V_Ga near the interface of Al2O3 with the (110) face of In0.5Ga0.5As, 9.1 Å into In0.5Ga0.5As from interface 2, lower (110) face of In0.5Ga0.5As against Al2O3, site bonded to 4 As | DFT-HSE06 (remark: one site in one model; this method missed its lab check) | effective correlation energy U_eff at charge state -2 0.14 eV
interstitial O near the interface of SiO2 on Si(110), 1.7 Å into the Si from interface 1, bonded to 2 Si at charge 0, bonded to 2 Si at charge -2 | DFT-r2SCAN (remark: one site in one model; its rebonding leaves an atom further out short of a bond; the defect moves or rebonds away from this site; its depth differs with its charge; the same calculation in HSE06 missed its lab check) | effective correlation energy U_eff at charge state -1 -2.80 eV